stepped H-terminated 4H-SiC(0001̄) surface with bilayer-high steps, reaction H* + H* → H2(g) (recombinative desorption) at two neighbouring atoms of a step's edge (Si-H and Si-H), 2.62 nm² cell / transition-state theory on HSE06-D3(BJ)//r2SCAN+rVV10 (remark: r2SCAN+rVV10 missed its lab check on barriers; a spin crossing wasn't calculated) / base-10 logarithm of the barrier-crossing rate constant in s⁻¹ at 1100 °C 2.7 / base-10 logarithm of the barrier-crossing rate constant in s⁻¹ at 1350 °C 4.6 / base-10 logarithm of the barrier-crossing rate constant in s⁻¹ at 1600 °C 5.9
a free-standing (-111) film of 6 cation layers cut from monoclinic (P21/c) HfO2, 2×1 cell, bare, doped with 2 Al for Hf and 1 O vacancy per 87 Å² cell, dopants in the middle layers / r2SCAN+rVV10 (remark: not checked against measurements) / solution energy E_sol with respect to α-alumina and monoclinic HfO₂ 1.709 eV per Al / magnitude of the change in the vacuum-level step ΔE_vac due to doping 0.03 eV
Ti₂CN [No. 141], interstitial Ru (Ruᵢ), an ordered alloy / r2SCAN (remark: not checked against measurements) / dissolution energy of Ru, referenced to bulk Ru 8.89 eV
the reaction C2H2* → CHC* + H* on Al/Ni-terminated NiAl(110) precovered with 12.8 Al per nm², 0.94 nm² cell / r2SCAN+rVV10//rev-vdW-DF2 (remark: the same calculation in rev-vdW-DF2 missed its lab check on clean surfaces' barriers; the barrier may be too high, as the path starts above the reactants' lowest state) / ETS − EIS, with the adsorbed reactant as initial state 1.64 eV / apparent activation barrier, referenced to the gas-phase reactant -0.56 eV / ΔEa,app (covered − clean), with gas-phase reference states 0.40 eV
amorphous In-Ga-Zn oxide (In:Ga:Zn = 3:1:1), O atom (bonded to 2 In and 1 Ga; 2.99 Å from the defect) at interstitial H (charge -1; as H on metal; nearest metals Ga at 1.6 Å, Ga at 2.1 Å, Ga at 3.1 Å, In at 3.2 Å and In at 3.2 Å) / LAK on r2SCAN geometries (remark: such values missed their lab check; a learned potential made the glass; usually not the lowest form at this charge) / ¹⁷O quadrupolar coupling constant C_Q 5.16 MHz
Mo in place of one Cu atom 3.5 Å below the Al-terminated θ-CuAl2(001) surface / BEEF-vdW on rescaled rev-vdW-DF2 geometries (remark: the same calculation in rev-vdW-DF2 missed its lab check on pure metals) / Mo-for-Cu substitution energy vs. solid molybdenum and copper 1.21 eV
reaction acac* → CH3C(CH)O* + CH3CO* on Ni/Si-terminated NiSi(111), acac: acetylacetonate / optB88-vdW//rev-vdW-DF2 (remark: the same calculation in rev-vdW-DF2 missed its lab check; the barrier may be too low, as DFT didn't follow the whole path) / ETS − EIS, with the adsorbed reactant as initial state 0.69 eV
clean W(110), (cyclopentadienyl)tris(dimethylamido)hafnium adsorbed on a full inhibitor layer of hexanethiol (bound by HexSH → C6H13S* + ½ H2; 6.1 per nm²), less one molecule per cell,, 1.48 nm² cell / transition-state theory on rev-vdW-DF2//r2SCAN+rVV10 (remark: not checked against measurements; the reference layer relaxed to a lower form; with estimated vibrations) / decadic logarithm of the molecular desorption rate constant in s⁻¹ at 150 °C 12.3
trimethyl(pyrrolidino)silane adsorbed on bare β-Mo2N(001), coverage 0.69 per nm², intact / r2SCAN+rVV10 (remark: this method missed its lab check; the surface is metastable, as it has a lower form) / energy of adsorption, negative when adsorption is favorable -1.64 eV
diamond-cubic Ge [Fd-3m], interstitial Ge, at the measured lattice, charge +1, spin 1/2, about Cs symmetry, nucleus: Ge with 4 Ge at 2.41 to 2.44 Å, 7.33 Å from the atom with the most spin / PBEsol on HSE06 geometries (remark: this charge is never the stable one) / spin density integrated over the atom's Voronoi cell 0.024 electrons
reaction Ru(C6H6)(chd)* → Ru(cyclo[CH2CHCHCHCHCH])(C6H6)* + H* on Al-terminated RuAl(100), chd: 1,3-cyclohexadiene / RPBE//rev-vdW-DF2 (remark: the barrier may be too low, as DFT didn't follow the whole path; the reactant is unbound in this method, so this means little) / ETS − EIS, with the adsorbed reactant as initial state 1.12 eV
rock-salt ZrN [Fm-3m], B migration by the interstitial mechanism, path: the lowest for long-range travel / PBEsol (remark: a rival form or path lies close; not checked against measurements) / activation volume for migration (positive when the barrier increases with pressure) -0.5 Å³ / dE_m/dε for in-plane biaxial strain, (001) plane (ε > 0 in tension, min. over orientations) -61 meV/% / rate of change of the diffusion barrier with equibiaxial tensile strain in the (001) plane, highest value over orientations 164 meV/% / smallest signed change in migration barrier per unit tensile strain over all orientations, uniaxial stress along [100] -120 meV/% / upper limit over orientations of the slope of hopping barrier versus tensile strain, uniaxial loading along [100] 69 meV/%
Co(CH3C(O)CHC(CH2)O) adsorbed on Si-terminated CoSi2(111) / rev-vdW-DF2 / q_ads (Bader) -1.36 e / adsorbate-induced work function change, one adsorbate per 1.12 nm² -1.00 eV / wavenumber of the stiffest harmonic adsorbate mode 3094 1/cm
amorphous HfO₂ surface with an OH density of 6.7 nm⁻², reaction [C4H10O3P]* + Ru(tmm)(CO)3 → [C4H10O3P]Ru(tmm)(CO)2* + CO (Ru(tmm)(CO)3 = tricarbonyl(trimethylenemethane)ruthenium) at a full inhibitor layer of butylphosphonic acid (bound by BuPO3H2 + OH* → PC4H10O3* + H2O; 3.3 per nm²), less one molecule per cell,, 1.19 nm² cell, gas at 10 Pa / transition-state theory on r2SCAN+rVV10 (remark: not checked against measurements; an unconfirmed saddle; one patch of a glass that a learned potential made; the separated products may be too high; with estimated vibrations) / log10 of the site-normalized net reaction rate in s⁻¹ at 150 °C, with competing channels neglected -13.1 / log10 of the site-normalized net reaction rate in s⁻¹ at 250 °C, with competing channels neglected -10.7 / log10 of the site-normalized net reaction rate in s⁻¹ at 350 °C, with competing channels neglected -9.1
gaseous TiPhCl3, name: trichloro(phenyl)titanium / B2GP-PLYP-D3(BJ)//ωB97X-D3(BJ) (remark: not checked against measurements) / vertical IE 9.53 eV / IP_ad 9.11 eV / vertical electron affinity 1.74 eV / adiabatic electron affinity (EA_a) 2.23 eV / negative-ion vertical detachment energy 2.57 eV
Cu with native oxide, represented by Cu₂O(100) bearing 5.6 bridging OH/nm², compared to a-SiO₂ bearing 4.1 OH/nm², initial uptake of (cyclopentadienyl)tris(dimethylamido)hafnium with no inhibitor, precursor at 10 Pa / transition-state theory on HSE06-D3(BJ)//r2SCAN+rVV10 (no better than guessing on published processes) (remark: r2SCAN+rVV10 missed its lab check on sticking probabilities; first steps on ideal surfaces, not a film's selectivity; one patch of a glass that a learned potential made; the slab has a lower form; this approach missed its lab check on selectivity) / orders of magnitude in uptake-rate ratio, oxidized Cu over SiO₂, at 150 °C 0.0 / orders of magnitude in uptake-rate ratio, oxidized Cu over SiO₂, at 250 °C 0.0 / orders of magnitude in uptake-rate ratio, oxidized Cu over SiO₂, at 350 °C -0.1
gas-phase dissociative electron attachment e⁻ + InMe2F → InMe2 + F⁻ / B2GP-PLYP-D3(BJ)//ωB97X-D3(BJ) (remark: not checked against measurements) / Eth (thermochemical, 0 K) 1.83 eV
the fcc Al(111) / 8 F atoms per nm² / fcc Al(111) junction, listed from the bottom up, close-packed rows parallel, the two leads twinned / PBEsol + Landauer transport (remark: the same calculation in r2SCAN missed its lab check on sharp joins of pure metals; an idealized interface) / Sharvin-corrected specific resistance 1.79 fΩ m² / average reflection probability R 72.5 % / Landauer conductance per unit area 0.4055 ×10¹⁵ S/m²
unpassivated, adsorbate-free p(2x2) Si(100) with asymmetric surface dimers, BCl3 adsorbed, 1.18 nm² cell, gas at 10 Pa / transition-state theory on r2SCAN+rVV10 / lg θeq for molecular adsorption at 250 °C, with no reactions considered -3.4
ruthenium–thallium neutral-atom pair in isolation, lowest electronic state found, head-on collision, by centre-of-mass energy / scalar-relativistic MP2 (remark: not checked against measurements; lacks spin-orbit coupling, which matters here; far from CCSD(T), as second order isn't enough) / distance of closest approach at 3 eV 1.939 Å
gaseous GaH3⁺, doublet, in loosely held pieces, cation of: gallium trihydride / ωB97X-D3(BJ) / vibrational zero-point energy 0.403 eV
gas-phase oxidative addition Rh(acac)(CO) + N2H4 → Rh(acac)(NH2)2(CO), acac: acetylacetonate / ωB97X-D3(BJ) (remark: spin-contaminated) / entropy of activation at 298 K and 1 bar (singlet pathway, from separated reactants) -168.6 J/(mol K) / vibrational zero-point component of Δ‡H on the singlet PES referenced to the separated reactants -5.3 kJ/mol
amorphous InGaZnO4, O atom (neighbours Ga at 1.84 Å (which has 4 O), Ga at 2.09 Å (5 O), Zn at 2.25 Å (5 O), In at 2.25 Å (6 O)), defect-free, quenched sample 1 / r2SCAN ΔSCF (remark: not checked against measurements; a learned potential made the glass) / O 1s XPS binding energy shift vs. the mean over O atoms in the defect-free film -0.19 eV
LiLaSn2 [Cmcm], r2SCAN structure, axes c < a < b / r2SCAN + Boltzmann transport with a constant mean free path (remark: this method missed its lab check; so anisotropic that a polycrystal's value can lie far from the mean) / apparent carrier density 1/(e·abs(⟨RH⟩)) at 295 K 0.395 ×10²² cm⁻³ / μH(295 K) per nm of mean free path 4.93 cm²/Vs